## Ba2 Ir2 O3 S1 (space group Pm)
r2SCAN results
density of states N(E) averaged over approximately E<sub>F</sub> ± 0.4 eV: 0.345 states/eV per atom

## Ag1 Pt1 (space group Pmmn), (010)-oriented surface, d<sub>slab</sub> = 9.4 Å
r2SCAN results
remark: doubtful: the cells may differ in a second way, such as a distortion that only some of them made, so their differences needn't come from the stated change
density of states N(E) averaged over approximately E<sub>F</sub> ± 0.2 eV: 0.557 states/eV per atom

## MgSc2B6 (space group P6/mmm), (10-10) surface, 9.3 Å film
PBEsol results
surface formation energy: 3.1 J m-2

## Al1 As1 Ga1 Sb1 (space group Pmm2), neutral antimony vacancy (next to 2 Al and 4 Ga), simulation box of 24 atoms
r2SCAN results
density of states N(E) averaged over approximately E<sub>F</sub> ± 0.4 eV: 0.369 states/eV per atom

## Au1 Cu1 Hf1 Zn1 (space group F-43m)
OFR2 results
density of states N(E) averaged over approximately E<sub>F</sub> ± 0.2 eV: 0.362 states/eV per atom
mean Fermi speed: 6.031 10⁵ m/s

## Hg2 S3 Te1 Zn2 (space group Pm), tellurium-site bromine (next to 3 Hg and 1 Zn), sublattice concentration 1/4
LDA results
remark: doubtful: it includes the strain energy of another functional's geometry
substitution energy E<sub>sub</sub>: -0.8 eV

## Co1 Mg1 O3 (space group R-3)
HSE06 results
computed VBM–CBM gap: 2.4 eV

## Co1 Hf6 Pd2 (space group Amm2), (010)-oriented surface, d<sub>slab</sub> = 20.6 Å
PBEsol results
density of states N(E) averaged over approximately E<sub>F</sub> ± 0.2 eV: 0.955 states/eV per atom

## In1 Mg7 Sn2 (space group I4/mmm), tin-site bismuth, 25% Bi doping
PBEsol results
density of states N(E) averaged over approximately E<sub>F</sub> ± 0.4 eV: 0.308 states/eV per atom

## La6 Pt1 S2 Se3 (space group P-1), neutral lanthanum vacancy (next to 2 Pt, 1 S and 3 Se), relative to the pure elements, supercell of 36 atoms
r2SCAN results
E<sub>f</sub>: 3.2 eV

## Pd2 Pu1 Si2 (space group I4/mmm), (100)-oriented surface, d<sub>slab</sub> = 8.1 Å
PBEsol+SOC results
remark: not the ground state
surface formation energy: 1.7 J m-2

## Sb1 Si1 Te2 Y4 (space group P2/m), neutral silicon on the tellurium site (site 1 of 2), simulation box of 32 atoms
r2SCAN results
mean outward NN displacement Δr around the defect: -0.180 Å
maximum host-atom displacement: 0.198 Å